According to r²SCAN, the substitutional F-F pair on Cu sites in Cu (Fm3̄m) (108-site supercell, 2.45 Å apart, on lattice sites 2.53 Å apart, sharing no host neighbours) has a change in relaxation volume upon pair formation of -0.1 Å³, a largest shift in position of any host atom of 0.15 Å, a Bader charge on F of -0.74 e, a distance from fluorine to the closest copper atom (lesser of 2 distinct values) of 2.08 Å, a shortest F-Cu interatomic distance, higher of 2 distinct values of 2.25 Å and a F displacement from the ideal lattice site (smaller of 2 distinct values) of 0.64 Å.
At the r²SCAN level, the O-S pair (interstitial O and S off-centre on a vacant Al site) in Al (Fm-3m) (108-site supercell, 3.01 Å apart, sharing 2 host neighbours, O beside 4 Al, S beside 5 Al) shows a change in relaxation volume upon pair formation of 0.0 Å³, a largest shift in position of any host atom of 0.23 Å, a Bader charge on O of -1.84 e, a minimum O-Al distance of 1.86 Å, a Bader charge on S of -1.79 e and a minimum S-Al distance of 2.32 Å.